Computed values

Within r2SCAN, an O atom (bonded to 1 In and 2 Zn; 3.40 Å from the defect) at an O vacancy with one H 4.2 Å away (charge +1; as H on metal; the missing O was bonded to 3 In and 1 Zn; the metals nearest to the vacant site are In at 2.0 Å, In at 2.3 Å, In at 2.5 Å, Zn at 2.6 Å and Zn at 2.6 Å) in amorphous indium zinc oxide with an atomic In:Zn ratio of 1:1 (remark: not checked against measurements; a learned potential made the glass; without the cell's charged background, about 0.2 eV higher per unit of positive charge; with the core hole its sign may differ) is found to have an initial-state O 1s binding-energy shift (relative to its element's mean in the defect-free film) of -0.39 eV and an initial-state O 1s binding-energy shift (relative to the same atom without the defect) of -0.03 eV.
An O atom (bonded to 3 Ga; 2.67 Å from the defect) at an O vacancy with one H 2.6 Å away (charge -1; as H on metal; the missing O was bonded to 4 Ga; the metals nearest to the vacant site are Ga at 1.5 Å, Ga at 1.8 Å, Ga at 2.3 Å, Ga at 2.3 Å and Ga at 3.3 Å) in Ga2O3 in the amorphous phase was studied in r2SCAN (remark: not checked against measurements; a learned potential made the glass; metals trap two of the electrons; without the cell's charged background, about 0.2 eV higher per unit of positive charge; with the core hole its sign may differ), where its initial-state O 1s binding-energy shift (relative to its element's mean in the defect-free film) equals -0.32 eV and its initial-state O 1s binding-energy shift (relative to the same atom without the defect) equals -0.16 eV.
Within r2SCAN, an O atom (bonded to 3 In and 1 Zn; 2.37 Å from the defect) at an O vacancy holding two H (charge 0; as two H on metals; the missing O was bonded to 3 In; nearest metals In at 2.1 Å, In at 2.2 Å, In at 2.2 Å, In at 3.0 Å and In at 3.4 Å) in amorphous phase of In-Ga-Zn-O with 4:1:1 cation stoichiometry (remark: not checked against measurements; a learned potential made the glass; with the core hole its sign may differ) is found to have an initial-state O 1s binding-energy shift (relative to its element's mean in the defect-free film) of 0.04 eV and an initial-state O 1s binding-energy shift (relative to the same atom without the defect) of -0.12 eV.
An O atom (bonded to 3 In and 1 Zn; 3.51 Å from the defect) at interstitial H (charge -1; as a hydroxyl; nearest metals Zn at 2.3 Å, Zn at 2.4 Å, In at 2.5 Å, Zn at 2.7 Å and Ga at 2.8 Å) in amorphous phase of In-Ga-Zn-O with 5:1:3 cation stoichiometry was studied in r2SCAN (remark: not checked against measurements; a learned potential made the glass; the structure isn't a minimum in HSE06; it may ionize in a larger cell; metals trap two of the electrons, and in HSE06 such forms are almost never as stable as charge +1; includes a lasting rearrangement of the glass; without the cell's charged background, about 0.2 eV higher per unit of positive charge; with the core hole its sign may differ), where its initial-state O 1s binding-energy shift (relative to its element's mean in the defect-free film) equals 0.14 eV and its initial-state O 1s binding-energy shift (relative to the same atom without the defect) equals 0.00 eV.
An O atom (bonded to 4 In; 3.10 Å from the defect) at an O vacancy (charge +2; the missing O was bonded to 3 In; nearest metals In at 2.0 Å, In at 2.3 Å, Zn at 3.3 Å, In at 3.3 Å and In at 3.6 Å) in amorphous indium zinc oxide with an atomic In:Zn ratio of 2:1 was studied in r2SCAN (remark: not checked against measurements; a learned potential made the glass; the structure isn't a minimum in HSE06; includes a lasting rearrangement of the glass; without the cell's charged background, about 0.2 eV higher per unit of positive charge; with the core hole its sign may differ), where its initial-state O 1s binding-energy shift (relative to its element's mean in the defect-free film) equals 0.35 eV and its initial-state O 1s binding-energy shift (relative to the same atom without the defect) equals 0.15 eV.
Within r2SCAN, an O atom (bonded to 4 Ga; 3.33 Å from the defect) at an O vacancy holding one H (charge -1; as H on metal; the missing O was bonded to 3 Ga; nearest metals Ga at 1.6 Å, Ga at 1.7 Å, Ga at 2.2 Å, Ga at 3.2 Å and Ga at 3.3 Å) in amorphous gallium zinc oxide with an atomic Ga:Zn ratio of 5:1 (remark: not checked against measurements; a learned potential made the glass; metals trap two of the electrons; without the cell's charged background, about 0.2 eV higher per unit of positive charge; with the core hole its sign may differ) is found to have an initial-state O 1s binding-energy shift (relative to its element's mean in the defect-free film) of -0.08 eV and an initial-state O 1s binding-energy shift (relative to the same atom without the defect) of 0.06 eV.
An O atom (bonded to 3 In and 1 Ga; 2.88 Å from the defect) at an O vacancy holding two H (charge +2; as one H on metal and a hydroxyl; the missing O was bonded to 2 In and 2 Ga; nearest metals Ga at 1.8 Å, In at 2.4 Å, Ga at 2.4 Å, In at 2.4 Å and Ga at 3.4 Å) in amorphous indium gallium oxide with an atomic In:Ga ratio of 3:1 was studied in r2SCAN (remark: not checked against measurements; a learned potential made the glass; without the cell's charged background, about 0.2 eV higher per unit of positive charge; with the core hole its sign may differ), where its initial-state O 1s binding-energy shift (relative to its element's mean in the defect-free film) equals 0.31 eV and its initial-state O 1s binding-energy shift (relative to the same atom without the defect) equals -0.10 eV.
An O atom (bonded to 1 In and 2 Ga; 3.96 Å from the defect) at interstitial H (charge -1; as H on metal; nearest metals Ga at 1.7 Å, In at 1.9 Å, In at 2.4 Å, Ga at 2.9 Å and Ga at 3.4 Å) in amorphous indium gallium oxide with an atomic In:Ga ratio of 1:2 was studied in r2SCAN (remark: not checked against measurements; a learned potential made the glass; usually not the lowest form at this charge; without the cell's charged background, about 0.2 eV higher per unit of positive charge; with the core hole its sign may differ), where its initial-state O 1s binding-energy shift (relative to its element's mean in the defect-free film) equals 0.04 eV and its initial-state O 1s binding-energy shift (relative to the same atom without the defect) equals -0.14 eV.
Within r2SCAN, an O atom (bonded to 1 In and 3 Zn; 3.97 Å from the defect) at an O vacancy with one H 3.8 Å away (charge -1; as H on metal; the missing O was bonded to 1 In, 1 Ga and 2 Zn; the metals nearest to the vacant site are Zn at 1.6 Å, In at 1.6 Å, Zn at 2.1 Å, Zn at 2.4 Å and Ga at 2.9 Å) in amorphous phase of In-Ga-Zn-O with 1:1:4 cation stoichiometry (remark: not checked against measurements; a learned potential made the glass; it may ionize in a larger cell; metals trap two of the electrons, and in HSE06 such forms are almost never as stable as charge +1; without the cell's charged background, about 0.2 eV higher per unit of positive charge; with the core hole its sign may differ) is found to have an initial-state O 1s binding-energy shift (relative to its element's mean in the defect-free film) of -0.38 eV and an initial-state O 1s binding-energy shift (relative to the same atom without the defect) of 0.02 eV.
An O atom (bonded to 2 In and 2 Zn; 3.95 Å from the defect) at an O vacancy holding one H (charge +1; as H on metal; the missing O was bonded to 3 In and 2 Zn; nearest metals Zn at 1.9 Å, In at 2.1 Å, In at 2.5 Å, In at 2.7 Å and Zn at 2.7 Å) in amorphous In-Zn oxide (In:Zn = 1:2) was studied in r2SCAN (remark: not checked against measurements; a learned potential made the glass; without the cell's charged background, about 0.2 eV higher per unit of positive charge; with the core hole its sign may differ), where its initial-state O 1s binding-energy shift (relative to its element's mean in the defect-free film) equals 0.01 eV and its initial-state O 1s binding-energy shift (relative to the same atom without the defect) equals -0.06 eV.
Within r2SCAN, an O atom (bonded to 2 In and 1 Zn; 3.88 Å from the defect) at interstitial H (charge -1; as H on metal; nearest metals Zn at 1.7 Å, Zn at 1.7 Å, Zn at 2.9 Å, Zn at 3.1 Å and Zn at 3.2 Å) in amorphous In-Zn oxide (In:Zn = 1:5) (remark: not checked against measurements; a learned potential made the glass; usually not the lowest form at this charge; without the cell's charged background, about 0.2 eV higher per unit of positive charge; with the core hole its sign may differ) is found to have an initial-state O 1s binding-energy shift (relative to its element's mean in the defect-free film) of -0.36 eV and an initial-state O 1s binding-energy shift (relative to the same atom without the defect) of -0.08 eV.
An O atom (neighbours Zn at 1.87 Å (which has 3 O), Zn at 2.06 Å (4 O), In at 2.23 Å (5 O), In at 2.30 Å (5 O); 3.11 Å from the defect) at an O vacancy (charge +2; the missing O was bonded to 2 In and 2 Zn; nearest metals Zn at 2.3 Å, In at 2.3 Å, In at 2.4 Å, Zn at 2.9 Å and Zn at 3.2 Å) in amorphous phase of In-Ga-Zn-O with 1:1:2 cation stoichiometry was studied in r2SCAN (remark: not checked against measurements; a learned potential made the glass; includes a lasting rearrangement of the glass; without the cell's charged background, about 0.2 eV higher per unit of positive charge; with the core hole its sign may differ), where its initial-state O 1s binding-energy shift (relative to its element's mean in the defect-free film) equals 0.52 eV and its initial-state O 1s binding-energy shift (relative to the same atom without the defect) equals 1.01 eV.
Within r2SCAN, an O atom (bonded to 1 In and 3 Zn; 3.15 Å from the defect) at an O vacancy holding one H (charge -1; as H on metal; the missing O was bonded to 2 In and 2 Zn; nearest metals Zn at 1.8 Å, Zn at 1.9 Å, In at 2.4 Å, In at 3.1 Å and Zn at 3.5 Å) in amorphous phase of In-Ga-Zn-O with 2:1:3 cation stoichiometry (remark: not checked against measurements; a learned potential made the glass; the structure isn't a minimum in HSE06; it may ionize in a larger cell; metals trap two of the electrons, and in HSE06 such forms are almost never as stable as charge +1; without the cell's charged background, about 0.2 eV higher per unit of positive charge; with the core hole its sign may differ) is found to have an initial-state O 1s binding-energy shift (relative to its element's mean in the defect-free film) of -0.35 eV and an initial-state O 1s binding-energy shift (relative to the same atom without the defect) of 0.06 eV.
Within r2SCAN, an O atom (bonded to 2 In and 2 Zn; 2.78 Å from the defect) at an O vacancy holding one H (charge -1; as H on metal; the missing O was bonded to 1 In and 3 Zn; nearest metals Zn at 1.3 Å, In at 2.0 Å, Zn at 2.1 Å, Zn at 2.3 Å and Zn at 3.1 Å) in amorphous indium zinc oxide with an atomic In:Zn ratio of 1:3 (remark: not checked against measurements; a learned potential made the glass; it may ionize in a larger cell; metals trap two of the electrons, and in HSE06 such forms are almost never as stable as charge +1; without the cell's charged background, about 0.2 eV higher per unit of positive charge; with the core hole its sign may differ) is found to have an initial-state O 1s binding-energy shift (relative to its element's mean in the defect-free film) of 0.26 eV and an initial-state O 1s binding-energy shift (relative to the same atom without the defect) of 0.09 eV.
An O atom (bonded to 2 In and 2 Ga; 3.35 Å from the defect) at an O vacancy (charge +2; the missing O was bonded to 2 In and 1 Ga; nearest metals Ga at 2.6 Å, In at 2.6 Å, In at 2.8 Å, In at 3.2 Å and In at 3.4 Å) in amorphous indium gallium oxide with an atomic In:Ga ratio of 2:1 was studied in r2SCAN (remark: not checked against measurements; a learned potential made the glass; includes a lasting rearrangement of the glass; without the cell's charged background, about 0.2 eV higher per unit of positive charge; with the core hole its sign may differ), where its initial-state O 1s binding-energy shift (relative to its element's mean in the defect-free film) equals 0.82 eV and its initial-state O 1s binding-energy shift (relative to the same atom without the defect) equals 0.36 eV.
An O atom (bonded to 3 Ga; to 1 In and 3 Ga without the defect; 3.18 Å from the defect) at an O vacancy (charge +2; the missing O was bonded to 1 In and 2 Ga; nearest metals Ga at 2.3 Å, Ga at 2.4 Å, In at 2.6 Å, Zn at 2.8 Å and Ga at 3.1 Å) in amorphous In-Ga-Zn oxide (In:Ga:Zn = 2:3:1) was studied in r2SCAN (remark: not checked against measurements; a learned potential made the glass; includes a lasting rearrangement of the glass; without the cell's charged background, about 0.2 eV higher per unit of positive charge; with the core hole its sign may differ), where its initial-state O 1s binding-energy shift (relative to its element's mean in the defect-free film) equals 0.17 eV and its initial-state O 1s binding-energy shift (relative to the same atom without the defect) equals -0.13 eV.